DFT results

Crystal, Symmetry, System, Method, Result
Sr2MnHfSe5, Cmc21, at 600 K, r2SCAN+rVV10, cutoff frequency for 50% of the phonon heat transport 31 1/cm; cutoff frequency for 90% of the phonon heat transport 106 1/cm
BaYCuTe2Se, Cmcm, -, r2SCAN+rVV10, Ba phonon band center 82 1/cm; Y phonon band center 135 1/cm; Cu phonon band center 100 1/cm; Te phonon band center 104 1/cm; Se phonon band center 139 1/cm
Ba2Cu2Cd2S5, "C2/m, no. 12", for T = 300 K, r2SCAN, percentage ratio of third-order to harmonic forces under classical thermal sampling 25; four-phonon percentage of the total scattering rate of heat-carrying phonons 15; Wigner coherence term as a percentage of total κL 9
Ba2CuWO6, "I4/mmm, no. 139", for T = 600 K, r2SCAN, phonon frequency at 50% of cumulative κ_lat (grain size 100 nm) 83 1/cm; phonon frequency at 90% of cumulative κ_lat (grain size 100 nm) 351 1/cm